First-principles data

Ru(0001)-(2×2) with 0.25 ML of O in hcp sites, N atom (in C8H20N2Si; bonded to H, C and Si, and to Ru of the surface) of reacted SiH2(NHtBu)2 (split into C8H20N2Si (on O and Ru) and 2 × H (on Ru)), coverage 0.57 per nm² / PBEsol ΔSCF on r2SCAN+rVV10 geometries (remark: its lab check passed, but had no case like this; other products may be lower) / N 1s core-level binding energy (CLBE, Fermi-level reference, aligned to one measured peak) 398.41 eV
a-GaZnO (Ga:Zn = 1:2), Zn atom (bonded to 4 O; 3.64 Å from the defect) at interstitial H (charge -1; as a hydroxyl; nearest metals Zn at 2.4 Å, Zn at 2.6 Å, Zn at 2.6 Å, Zn at 2.6 Å and Zn at 2.7 Å) / r2SCAN (remark: not checked against measurements; a learned potential made the glass; metals trap two of the electrons, and in HSE06 such forms are almost never as stable as charge +1; includes a lasting rearrangement of the glass; without the cell's charged background, about 0.2 eV higher per unit of positive charge; with the core hole its sign may differ) / initial-state Zn 1s core-level binding energy shift relative to the Zn average in the defect-free film 0.14 eV / initial-state Zn 1s core-level binding energy shift relative to the same atom in the defect-free structure 0.24 eV
HfO4Zr in Pc, no. 7, Au-for-Hf substitution, polar orthorhombic phase, Hf and Zr in alternate (001) planes, charge 0, spin 1/2, about C1 symmetry, nucleus: O with 1 Au at 2.04 Å, 2 Zr at 2.20 to 2.31 Å and 1 Hf at 2.29 Å, 2.85 Å from the atom with the most spin / DD-PBE0 on HSE06 geometries / ¹⁷O Fermi contact term -7.29 MHz / anisotropic ¹⁷O hyperfine coupling constant b (A∥ = a + 2b) -4.69 MHz / ¹⁷O NQCC -6.96 MHz / N↑ − N↓ in the atom's Voronoi cell 0.025 electrons
h-BN in P63/mmc, no. 194, C-for-N substitution complexed with a C-for-N substitution, at the measured lattice, charge -1, spin 1/2, about C2v symmetry, nucleus: B with 2 N at 1.45 to 1.46 Å and 1 C at 1.50 Å, 1.5 Å from the atom with the most spin, mean of 2 alike / HSE06 (remark: in a test radical the isotropic part was over 25% off the all-electron value) / smallest-magnitude principal value of the ¹¹B hyperfine tensor -2.38 MHz / principal ¹¹B hyperfine coupling constant with the second-largest absolute value -9.92 MHz / ¹¹B principal hyperfine component A_zz (largest in magnitude) -12.9 MHz / core spin-polarisation contribution to the ¹¹B Fermi contact term -4.02 MHz
single Cl atom inserted into amorphous TiSi, mean over cells, without zero-point energy / r2SCAN (remark: not checked against measurements; a site's energy may be too low, if the glass itself settled; a most stable site has a host atom moved to another place, and a lower one may have been missed; one hop may have a higher saddle; a saddle's energy may be too low, if the glass itself settled; an unconverged hop may be higher; for H in metallic glasses such barriers are mostly above the measured ones; a learned potential made the glass) / diffusion activation energy E_D 2.80 eV
Si(100)-(2×1) with the dangling bond of every dimer atom saturated by one F, surface F atom (bonded to Si, and to Al of the adsorbate; 0.1 Å above the adsorbate-free surface's top heavy atom) beside reacted AlEt3 (split into C4H10AlF (with F from the slab, on F) and C2H5 (on Si)), coverage 0.85 per nm² / r2SCAN ΔSCF on r2SCAN+rVV10 geometries (remark: its lab check passed, but had no case like this; other products may be lower) / F 1s core-level binding energy (CLBE, from the surface's pre-adsorption vacuum level, aligned to one measured peak) 692.91 eV
2H-MoS2, interstitial Co / DD-RSH-CAM (remark: a lower state may be missing; this method missed its lab check on levels) / no-phonon line energy for electron trapping by the defect in charge state +2 0.73 eV / E_em (radiative e⁻ capture, initial charge +2) 0.66 eV
reaction Co(iPr-amd)2* → Co(CH3CH(CH2)NC(CH3)NCH(CH3)CH3)(iPr-amd)* + H* on Co/Si-terminated CoSi(100) precovered with 14.1 Si per nm², 1.56 nm² cell, iPr-amd: N,N'-diisopropylacetamidinate / harmonic transition-state theory on rev-vdW-DF2 (remark: this method missed its lab check on clean surfaces' barriers; the surface itself rearranges; DFT didn't follow the whole path; may be too fast, as any rise to the separated fragments isn't counted) / log10(k_1/s⁻¹), forward step, T = 200 °C -7.6 / log10(k_1/s⁻¹), forward step, T = 300 °C -4.0 / log10(k_1/s⁻¹), forward step, T = 400 °C -1.5 / base-10 logarithm of the reactive sticking coefficient at 300 °C -5.1
a-GaZnO (Ga:Zn = 1:1), O atom (bonded to 2 Ga and 1 Zn at 1.83 to 1.94 Å), defect-free, quenched sample 5 / r2SCAN (remark: such values missed their lab check; a learned potential made the glass) / C_Q(¹⁷O) 5.36 MHz / electric field gradient asymmetry parameter 0.14
reaction NiCp(NO)* → Ni(cyclo[CCHCHCHCH])(NO)* + H* on Ni/Si-terminated NiSi(111) precovered with 2.6 Si per nm², 1.16 nm² cell / harmonic transition-state theory on RPBE//rev-vdW-DF2 (remark: an adsorbed state may be short-lived; may be too fast, as any rise to the separated fragments isn't counted) / log10(k_1/s⁻¹), forward step, T = 200 °C 0.5 / log10(k_1/s⁻¹), forward step, T = 300 °C 2.6 / log10(k_1/s⁻¹), forward step, T = 400 °C 4.1
a 3-atom Sn cluster on TiN(111), with a full layer of O in the places of the next N, lowest form found, unreacted with the surface / r2SCAN+rVV10 (remark: this method missed its lab check; an idealized termination) / average adatom–adatom binding energy per atom of the cluster, isolated-adatom reference (positive = attractive) -0.28 eV / detachment energy of one atom to an isolated adatom -0.07 eV / per-atom atomisation energy of the adsorbed cluster into gas-phase atoms, leaving the clean slab 2.71 eV
the aqueous cleavage of the Zr-O bond of Zr(OH)F2-OZr(OH)3 (a cluster model of ZrO2) by HCl, 3 further explicit waters, etchant at 1 mol/L, its parts already together, a path on which the metal first binds the new group / ωB97M-V/SMD//B3LYP-D4 (remark: this method missed its lab check; the change with temperature is unreliable; the metal has fewer neighbors than in many solids, so may react far more easily than its film; the metal may hold too few waters; ωB97M-V's barriers on metals are below measured ones; forms with a further bridge, which can be much lower, were left out) / ΔG‡ at 80 °C (maximum rise in G from the reactants or any prior minimum) 52.2 kJ mol⁻¹ / base-10 logarithm of the per-bond Eyring rate in s⁻¹ at 80 °C and a pre-associated etchant concentration of 1 mol L⁻¹ 5.1
amorphous InGaZnO4, reaction Ga-O + CH3OH → Ga-OCH3 + H-O of one molecule with one Ga-O bond, at one 1.91 Å bond picked for a low transition state, with the attacked Ga bonded to 5 O, and the leaving O to 2 Ga and 1 In at angles of 104° and 105° to the bond, with the molecule beside it, before it reacts / r2SCAN+rVV10 (remark: a learned potential made the glass; other bonds change too) / separation between the Ga under attack and the departing O 1.95 Å / r(Ga_attacked–O_molecule) 2.93 Å / distance d(O–H) between the molecule's O and the H being transferred 1.01 Å / r(leaving O···transferred H) 1.58 Å
bare β-Si3N4(10-10) slab, etch step COF2(g) → COF (on 1 N) + F (on 1 Si) (COF2 breaking its C-F bond), 1.32 nm² cell / transition-state theory on rev-vdW-DF2//r2SCAN+rVV10 (remark: not checked against measurements; a higher saddle may lie on the way; a lower path may exist) / log10 of the reaction rate per free site in s⁻¹ from the gas phase at 1 Torr and 250 °C 2.6 / log10 of the reaction rate per free site in s⁻¹ from the gas phase at 1 Torr and 600 °C 2.2 / log10 of the forward rate constant (s⁻¹) at 25 °C, starting from the adsorbed reactant 2.5 / log10 of the forward rate constant (s⁻¹) at 250 °C, starting from the adsorbed reactant 6.9 / log10 of the forward rate constant (s⁻¹) at 600 °C, starting from the adsorbed reactant 9.2
Co in P63/mmc, free-standing 0.79 nm thick (0001) film, 4 atomic layers, with 9.6 H atoms/nm² adsorbed in an ordered layer on the top face, 300 K, current along [1-100] / PBEsol (remark: not checked against measurements) / width-normalized ballistic conductance at ΔE_F = -0.2 eV 10.5 G₀/nm / width-normalized ballistic conductance at ΔE_F = -0.1 eV 11.4 G₀/nm / width-normalized ballistic conductance at ΔE_F = +0.1 eV 12.9 G₀/nm / width-normalized ballistic conductance at ΔE_F = +0.2 eV 14.1 G₀/nm
near-interface V_O at Si(001)/SiO2, interface model 3, 5.7 Å into the amorphous SiO2 from interface 1, total charge +1, reaction: Si-H-Si → Si-Si + H on a nearby anion / HSE06 + transition-state theory with a kT/h prefactor (remark: one path at one site in one model; not checked against measurements) / log10 of the ZPE-corrected forward rate constant in s⁻¹ at 125 °C -18.0 / log10 of the ZPE-corrected forward rate constant in s⁻¹ at 400 °C -5.1 / common logarithm of the zero-point-corrected back-reaction rate in s⁻¹ at 125 °C -8.3 / common logarithm of the zero-point-corrected back-reaction rate in s⁻¹ at 400 °C 0.6